the nickel gold sulfide Ni3AuS (Pm-3m, #221) was studied in r²SCAN, where its incompressibility equals 150 GPa.